DFT results

Formula	Space group	Functional	Remark	Bulk modulus K [GPa]
orthorhombic MgZnGeO4	Imma, #74	rigid-ion Morse (force field)	-	173
tetragonal Be2SnGeP4	I-4, #82	PET-OMAD-S (machine-learned potential)	-	80
monoclinic RbAgF5	C2/m, #12	GGA-PBEsol	-	19
CuAg	Pmmn	r²SCAN+SOC	-	124
orthorhombic NaLiPd3O4	Imm2, #44	GGA-PBEsol	-	88
tetragonal Li2CdBr4	P-42m, #111	PBEsol+U+D3(BJ)-ATM	-	18
Li2CaThTe4	P2/m	GGA-PBEsol	-	33
cubic LaNiSb	F-43m, #216	GGA-PBEsol	-	89
hexagonal Al3PAs2	P6_3mc, #186	GGA-PBEsol	-	77
orthorhombic Be2Cd2STe3	Pmm2, #25	GGA-PBEsol	-	55
trigonal TiTa2Mo6	P-31m, #162	GGA-PBEsol	-	244
trigonal Mg2LaAs2	P-3m1, #164	SevenNet-l3i5 (machine-learned potential)	-	58
rhombohedral CdHg6Se7	R3m, #160	Stillinger-Weber (force field)	-	52
rhombohedral HgAl4As4Se	R3m, #160	PET-OMat-S (machine-learned potential)	-	62
hexagonal CrNi5	P-62m, #189	GGA-PBEsol	-	245
HgZn4Te5	I-4m2	GGA-PBEsol	-	48
rhombohedral Cd7S2Se2Te3	R3m, #160	Stillinger-Weber (force field)	-	49
tetragonal Ti4AuZn	P4/mmm, #123	PET-OMat-S (machine-learned potential)	-	114
tetragonal Sc4Zr2Bi2ON	I4/mmm, #139	PET-OMat-S (machine-learned potential)	-	90
tetragonal ZrPd3	I4/mmm, #139	PET-OMAD-S (machine-learned potential)	-	172
hexagonal V4In3	P6/mmm, #191	GGA-PBEsol	not the ground state; doubtful	119
monoclinic K4InI4Br	Cm, #8	GGA-PBEsol	-	14
cubic MgPd2As	Fm-3m, #225	WC	-	120
cubic platinum(IV) selenide	Fd-3m, #227	GGA-PBEsol	-	43